r2SCAN+SOC gives ordered FeS0.5Se0.5 (space group P-6m2) an atomic volume of 13.3 Å³ per atom.

WC gives TaNbC2 (space group P-6m2) a density of states within about 0.2 eV of the Fermi energy of 0.441 states/eV per atom and an average band velocity magnitude at E_F of 6.025 10⁵ m/s.

PET-OMat-S (machine-learned potential) gives PtIn2 (space group I4/mcm) an elastic tensor component C44 of 16.61 GPa, a ν_H of 0.374, an isotropic aggregate V_P of 3.323 km s⁻¹, a transverse acoustic velocity v_T in polycrystalline form of 1.490 km s⁻¹ and a Debye temperature (elastic) of 181.0 K.

PBE+D3 gives PbSi2N4 (space group Cc) (remark: doubtful: it includes the strain energy of another functional's geometry) an E_form of -0.20 eV per atom.